Calculated properties

With SevenNet-l3i5 (machine-learned potential), we obtain for trigonal Co₄Ag₃Al₇ (space group P3m1) a polycrystalline shear modulus in the Voigt-Reuss-Hill approximation of 33.60 GPa, a polycrystalline Young's modulus (Hill) of 92.41 GPa, a second-order elastic constant C11 of 159.3 GPa, a second-order elastic constant C12 of 99.99 GPa, a second-order elastic constant C13 of 97.49 GPa and a second-order elastic constant C33 of 209.8 GPa.